formula, case, method, remark, smallest-magnitude principal value of the ⁶¹Ni hyperfine tensor [MHz], ⁶¹Ni A-tensor principal value (middle by magnitude) [MHz], largest-magnitude principal value of the ⁶¹Ni hyperfine tensor [MHz], core spin-polarization part of the ⁶¹Ni Fermi contact interaction [MHz]
3C-silicon carbide, "Ni_Si, 3C polytype, charge 0, spin 1, about Cs symmetry, nucleus: Ni with 4 C at 1.95 to 1.96 Å, part of the defect and with the most spin", DFT-HSE06, "transition-metal guests' couplings missed their lab check; much of the isotropic part may be the PAW potential's error; the orbital term is left out, and may be large", 7.58, 20.8, 77.8, 54.2
sapphire (alumina), "Ni_i, charge +2, spin 1, about S6 symmetry, nucleus: Ni with 6 O at 1.97 Å and 2 Al at 2.24 Å, part of the defect and with the most spin", DFT-HSE06, "transition-metal guests' couplings missed their lab check; much of the isotropic part may be the PAW potential's error; the orbital term is left out, and may be large", 69.4, 69.4, 85.4, 78.0